First-principles data

Within r²SCAN+rVV10, from the optical spectrum, SrNiIn4 (space group Cmcm, no. 63) is found to have a free-carrier plasma energy of 4.97 eV.
Within r²SCAN, from the optical spectrum, Cs4Br3F2 (space group P-1) is found to have a free-carrier plasma energy of 2.19 eV.
CdI3 (space group Pmmn, no. 59) was studied in r²SCAN+D4, from the optical spectrum, where its free-carrier plasma energy equals 3.60 eV.
Within r²SCAN, from the optical spectrum, SrCuZn (space group Pnma, no. 62) is found to have a free-carrier plasma energy of 4.30 eV.
CaCu4P2 (space group R-3m, no. 166) was studied in r²SCAN+rVV10, from the optical spectrum, where its free-carrier plasma energy equals 3.24 eV.
Within PBEsol, from the optical spectrum, ScAlGe (space group Cmcm, no. 63) (wavelength: 250, thickness: 10) is found to have a free-carrier plasma energy of 3.93 eV.
Li9Al4Sn5 (space group P-3m1, no. 164) was studied in r²SCAN, from the optical spectrum, where its free-carrier plasma energy equals 3.49 eV.
Within r²SCAN+rVV10, from the optical spectrum, Ca3SbF4 (space group P4/mmm, no. 123) is found to have a free-carrier plasma energy of 4.06 eV.